periodic (111) heterostructure of alternating SrTiO<sub>3</sub> and CaHfO<sub>3</sub> perovskite layers, repeating sequence of 2 then 2 cation planes, unstressed cell by DFT (PBEsol) (remark: not checked against measurements) → formation energy relative to 0.5 perovskite SrTiO<sub>3</sub> + 0.5 perovskite CaHfO<sub>3</sub> 108.0 meV per formula unit